Formula	Space group	Theory	Lowest zone-center optical phonon frequency (negative if imaginary) [cm^-1]
RbCsAuBi	Ama2	DFT (PBEsol)	25.08